How well do first-principles methods describe beta-Na3AlF6 (Fm-3m)?

### Density
| source | value | notes |
|---|---|---|
| experiment | 2.77 g/cm³ | cubic, high-temperature phase, stable above 565 C |
| DFT-PBE | 2.7 g/cm³ | calculated |